Simulation summary

Crystal; Space group; Functional; Result
rhombohedral PtSe₂; R3̄m; r2SCAN+rVV10; "electrons per atom (filled shells, Pt 5d) 8.4; band centre from the valence band top (filled shells, Pt 5d) -4.13 eV; electrons per atom (filled shells, Se 4p) 4.3; band centre from the valence band top (filled shells, Se 4p) -3.47 eV"
Mn2RhI6; C2/m; r2SCAN+U+rVV10; "hole density of states mass 2.7 m_e; effective density of valence states at 300 K 1.1e+20 per cm³; distance to the next valence band of its spin 0.87 eV"
tetragonal ThCo₂Si₂; I4/mmm; r2SCAN meta-GGA; "colour CIELAB (L*) 70; colour CIELAB (a*) -1; colour CIELAB (b*) -1; colour CIELAB (C*) 2"
monoclinic InGaTiF₆; C2; r2SCAN+U; "mean Bader charge (In) 0.91 e; mean Bader charge (Ga) 0.89 e; mean Bader charge (Ti) 2.58 e; mean Bader charge (F) -0.73 e"
monoclinic TlInS; P2₁/m; r2SCAN+rVV10; "field gradient Vzz (S) 1.05 ×10²¹ V/m²; field gradient's asymmetry (S) 0.70; quadrupole coupling size (S) 1.76 MHz; highest NQR line (S) 0.947 MHz"
Sc4CuAuC2; P-6m2; r2SCAN meta-GGA; states at Fermi level with spin-orbit coupling 0.54 per eV per atom
Si2C3H6Cl4; P-1; r2SCAN+rVV10; formation energy -0.65 eV/atom
cubic Ba₂PuTiO₆; Fm3̄m; r2SCAN+U; magnetisation 0.32 T